[r2SCAN+rVV10] B1 lead(II) selenide, ruthenium-for-lead substitution: Q_Bader(Ru), q = +3 = 0.77 e, Q_Bader(Ru), q = +2 = 0.73 e, Q_Bader(Ru), q = +1 = 0.65 e, Q_Bader(Ru), q = 0 = 0.49 e
[r²SCAN] cubic ordered In₀.₂₅Al₀.₇₅As (P4̄3m, cubic), ruthenium-for-indium substitution, chemically ordered alloy: Q_Bader(Ru), q = +1 = 0.17 e, Q_Bader(Ru), q = 0 = 0.16 e, Q_Bader(Ru), q = -1 = 0.13 e, Q_Bader(Ru), q = -2 = 0.06 e